Computed values

Task: estimate the LC-ωPBE-D3(BJ)/SMD//B3LYP-D4 result for the rupture of the Si–N bond of Si(OH)₃-NHSi(OH)₃ (a molecular model of silicon nitride) by the HF₂⁻ anion together with the NH₄⁺ cation in water (with 3 extra water molecules treated explicitly, 1 mol L⁻¹ preassembled etchant, via an associative pathway) (remark: this method missed its lab check; ωB97M-V's Si-N barriers are far below those from measured etch rates).
Answer: Gibbs energy barrier at 25 °C (largest rise from the reactants or any minimum reached first) 50.3 kJ/mol and log10 of the Eyring rate per bond in s⁻¹ (25 °C, 1 mol/L of preassociated etchant) 4.0

Task: estimate the ωB97M-V/SMD//B3LYP-D4 result for the aqueous cleavage of the Si-O bond of Si(OSiH3)2F-OSiH3 (a cluster model of SiO2) by acid hydrolysis with H3O⁺ (3 further explicit waters, etchant at 1 mol/L, an alternative to the lowest path found, associative path) (remark: this method missed its lab check; probably too high, as the hydronium must stay beside the bond).
Answer: Gibbs energy barrier at 25 °C (largest rise from the reactants or any minimum reached first) 92.6 kJ/mol